Simulation summary

Q: What does B2GP-PLYP-D3(BJ)//ωB97X-D3(BJ) give for the gas-phase dissociative ionization e⁻ + InH2(NH3) → InH2 + NH3⁺ + 2 e⁻ (remark: not checked against measurements)?
A: The thermodynamic threshold energy at 0 K is 10.63 eV.

Task: estimate the B2GP-PLYP-D3(BJ)//ωB97X-D3(BJ) result for dissociative electron ionisation of an isolated MnO2Cl molecule giving neutral MnOCl, O⁺ and 2 outgoing electrons (remark: not checked against measurements; a ground state's spin is unsure; spin-contaminated).
Answer: thermodynamic threshold energy at 0 K 17.63 eV

Task: estimate the PBE0-D3(BJ)//ωB97X-D3(BJ) result for electron-impact polar dissociation of Ni(O2CH) gas to O2CH⁻ + Ni⁺ (remark: not checked against measurements).
Answer: thermodynamic threshold energy at 0 K 8.35 eV

Task: estimate the r2SCAN-D4//ωB97X-D3(BJ) result for the gas-phase ion-pair formation e⁻ + AlH2(OSiH3) → AlH2⁺ + SiH3O⁻ + e⁻ (remark: not checked against measurements).
Answer: thermodynamic threshold energy at 0 K 9.74 eV

Task: estimate the PBE0-D3(BJ)//ωB97X-D3(BJ) result for the gas-phase dissociative ionization e⁻ + Zr(MeCp)Me(OMe) → Zr(MeCp)(OMe) + CH3⁺ + 2 e⁻ (remark: not checked against measurements).
Answer: thermodynamic threshold energy at 0 K 12.90 eV

Task: estimate the PBE0-D3(BJ)//ωB97X-D3(BJ) result for the gas-phase dissociative electron attachment e⁻ + V(NEtMe)2 → V(NEtMe) + NEtMe⁻ (remark: not checked against measurements).
Answer: thermodynamic threshold energy at 0 K 2.58 eV

Q: What does r2SCAN-D4//ωB97X-D3(BJ) give for the gas-phase dissociative electron attachment e⁻ + CHF2CHF → CHF2CF + H⁻ (parent molecule: 1,2,2-trifluoroethyl radical) (remark: not checked against measurements)?
A: The thermodynamic threshold energy at 0 K is 3.68 eV.

Q: What does B2GP-PLYP-D3(BJ)//ωB97X-D3(BJ) give for the gas-phase dissociative electron attachment e⁻ + n-C3F7 → C2F5⁻ + CF2 (parent molecule: heptafluoropropyl radical) (remark: not checked against measurements)?
A: The thermodynamic threshold energy at 0 K is 0.49 eV.